Computed values

AlH(CH3)2* on Al-terminated Ni2Al3(10-11) was studied in rev-vdW-DF2, where its zero-point energy change on adsorption equals 0.04 eV, its net Bader charge on the adsorbate equals -0.32 e, its work function change on adsorption (one adsorbate per 1.21 nm²) equals 0.39 eV and its highest harmonic wavenumber of the adsorbate equals 2988 cm-1.
Within rev-vdW-DF2, BCl3 on Rh(100) is found to have a zero-point energy change on adsorption of -0.02 eV, a net Bader charge on the adsorbate of -0.34 e, a work function change on adsorption (one adsorbate per 1.16 nm²) of -0.25 eV and a highest harmonic wavenumber of the adsorbate of 583 cm-1.
Within rev-vdW-DF2, Si/Ti-terminated C54-TiSi2(131) (axes a < b < c) with adsorbed cyclo[CH2CH2CH2CH2CH2CH2] is found to have a zero-point energy change on adsorption of 0.01 eV, a net Bader charge on the adsorbate of -0.06 e, a work function change on adsorption (one adsorbate per 1.11 nm²) of -0.48 eV and a highest harmonic wavenumber of the adsorbate of 2968 cm-1.
Within rev-vdW-DF2, H2O on the Al-terminated (110) surface of D0₂₃ ZrAl3 is found to have a zero-point energy change on adsorption of 0.07 eV, a net Bader charge on the adsorbate of -0.11 e, a work function change on adsorption (one adsorbate per 1.47 nm²) of -0.34 eV and a highest harmonic wavenumber of the adsorbate of 3579 cm-1.
Within rev-vdW-DF2, AlCl3* on Al/Cu-terminated θ-CuAl2(101) is found to have a zero-point energy change on adsorption of 0.01 eV, a net Bader charge on the adsorbate of -0.32 e, a work function change on adsorption (one adsorbate per 1.41 nm²) of 0.61 eV and a highest harmonic wavenumber of the adsorbate of 513 cm-1.
Within rev-vdW-DF2, Cu(dmap)2 adsorbed on Al/Cu-terminated η2-CuAl(001) (axes b < c < a) (dmap: 1-dimethylamino-2-propoxide) is found to have a zero-point energy change on adsorption of 0.05 eV, a net Bader charge on the adsorbate of -1.62 e, a work function change on adsorption (one adsorbate per 1.48 nm²) of -1.39 eV and a highest harmonic wavenumber of the adsorbate of 3056 cm-1.
Al/Ru-terminated RuAl(110) with adsorbed Al(CH3)3 was studied in rev-vdW-DF2, where its zero-point energy change on adsorption equals 0.05 eV, its net Bader charge on the adsorbate equals 0.26 e, its work function change on adsorption (one adsorbate per 1.01 nm²) equals -0.43 eV and its highest harmonic wavenumber of the adsorbate equals 3041 cm-1.
Within rev-vdW-DF2, SiHF3 adsorbed on Si-terminated ZrSi2(021) (c < a < b) is found to have a zero-point energy change on adsorption of 0.02 eV, a net Bader charge on the adsorbate of -0.06 e, a work function change on adsorption (one adsorbate per 0.92 nm²) of 0.08 eV and a highest harmonic wavenumber of the adsorbate of 2299 cm-1.
adsorbed CH3Cl on the Mo–Si-terminated t-MoSi2(110) surface (t = tetragonal) was studied in rev-vdW-DF2, where its zero-point energy change on adsorption equals 0.03 eV, its net Bader charge on the adsorbate equals -0.02 e, its work function change on adsorption (one adsorbate per 1.25 nm²) equals -0.55 eV and its highest harmonic wavenumber of the adsorbate equals 3087 cm-1.